[HSE06] cobalt aluminum silicide (Co2AlSi) in P4/mmm, tetragonal: formation enthalpy = -0.51 eV atom⁻¹
[PET-OMAD-S (machine-learned potential)] intermetallic Cu3Au2Sn in C2/m, monoclinic (remark: without LO-TO splitting): highest-frequency Γ mode without LO–TO splitting = 186 1/cm